Simulation summary

orthorhombic ordered W₀.₇₅Mo₀.₂₅Se₁.₅Te₀.₅ [No. 25]; PET-OMat-S+D3(BJ) (machine-learned potential); arithmetic mean of the Voigt and Reuss shear moduli: 33.62 GPa; polycrystalline Young's modulus (Hill): 83.14 GPa; Poisson's ratio (Voigt–Reuss–Hill average): 0.236
orthorhombic LaCoIn₃Ga [No. 63]; DFT (PBE); a-axis lattice constant: 4.441 Å; lattice constant b: 16.90 Å; unit cell dimension c: 7.186 Å
hexagonal ordered Ir₂Ge₀.₅Si₀.₅ [No. 187]; PW91; DOS within ~0.2 eV of E_F: 0.516 states/eV per atom
hexagonal Mn₂Rh₃C₄ [No. 194]; DFT (PBE); maximum local spin moment: 0.000 μ_B
VReS₄, nanosheet; DFT (PBE); electron affinity (EA): 4.51 eV
trigonal ordered Cd₀.₂₅Hg₀.₂₅Zn₀.₅S [No. 156]; DFT (PBE) (remark: without LO-TO splitting); maximum zone-center phonon frequency (no LO-TO splitting): 317 1/cm
α-PbO2-type SnO₂ [No. 60]; DFT (PBE) (remark: doubtful); m_h* (harmonic average over directions): 2.371 m₀
rhombohedral Mg₂AsBr [No. 160]; PET-OMat-S (machine-learned potential); bulk modulus B_0: 21 GPa
4H-Ge [No. 194], shear strain of +2.25% between the [1-100] and [0001] directions; DFT (PBEsol); lowest Γ-point phonon frequency excluding acoustic modes (imaginary reported as negative): 46.67 1/cm
monoclinic ordered Sc₀.₅Al₀.₅N [No. 8], under biaxial strain of -1% in the (010) plane; DFT (r2SCAN); cell volume per atom: 12.1 A^3/atom
monoclinic VPtTe₄ [No. 10], under biaxial strain of -2.4% in the (001) plane; DFT (PBEsol); DOS within ~0.2 eV of E_F: 0.540 states/eV per atom; spin polarisation near the Fermi level: 39.93 %; maximum local spin moment: 1.550 μ_B; strain energy per atom: 5.628 meV atom⁻¹; mean in-plane stress (negative in compression): -1.547 GPa
Cs2HfVBr6 [P-3m1]; PET-OMat-S (machine-learned potential); cell volume per atom: 33.5 A^3/atom